Within PBEsol, MnP-type platinum silicide is found to have a DOS near EF (about ±0.4 eV) of 0.236 states/eV per atom. Ag1 Au2 Pd1 Pt2 (Amm2) was studied in WC, where its DOS near EF (about ±0.4 eV) equals 0.576 states/eV per atom. Within r2SCAN, Ti5CN4 (R-3m) is found to have a DOS near EF (about ±0.4 eV) of 0.378 states/eV per atom. The Sb_C defect in C3 Ge1 Si4 (P-43m) (1 in 12) was studied in rSCAN, where its DOS near EF (about ±0.4 eV) equals 0.055 states/eV per atom. Within MS2, Al1 C1 Cr1 Ta1 (P-3m1) (remark: doubtful: the average over energy may be far from the value at the Fermi level itself, and can even change the other way) is found to have a DOS near EF (about ±0.4 eV) of 0.465 states/eV per atom. Hf2Ti6CN7 (I4/mmm) was studied in r2SCAN, where its DOS near EF (about ±0.4 eV) equals 0.367 states/eV per atom. Within MS2, ordered NbWS2.5Te0.5Se (Pm) (remark: doubtful: the average over energy may be far from the value at the Fermi level itself, and can even change the other way) is found to have a DOS near EF (about ±0.4 eV) of 0.322 states/eV per atom. Within r2SCAN, NiO (nickel oxide) (I4/mmm) (under +2.4% of biaxial strain in the (001) plane) (remark: not the ground state) is found to have a DOS near EF (about ±0.4 eV) of 0.021 states/eV per atom, a spin polarization P close to the Fermi level of 3.32 % and a largest on-site spin moment of 1.696 Bohr magnetons. In the lab, unstrained NiO (rock salt, Fm-3m) shows an ordered moment of 2 μB (for Ni). Ba2FeNbO6 (barium iron niobate) (P4/mmm) was studied in PBEsol, where its DOS near EF (about ±0.4 eV) equals 0.225 states/eV per atom, its spin polarization P close to the Fermi level equals -37.57 % and its largest on-site spin moment equals 3.317 Bohr magnetons. The Bi_Sn defect in a sheet of S2 Se2 Sn1 Ti1 (25% Bi) was studied in LDA, where its DOS near EF (about ±0.4 eV) equals 0.272 states/eV per atom. Ga2 Ge1 Pb1 Te2 (C2/m) was studied in r²SCAN+D3(BJ), where its DOS near EF (about ±0.4 eV) equals 0.069 states/eV per atom. Within r²SCAN+rVV10, the Hf_Zr defect (next to 6 C) in C1 N1 Zr2 (P4/mmm) (16.7% Hf) is found to have a DOS near EF (about ±0.4 eV) of 0.237 states/eV per atom.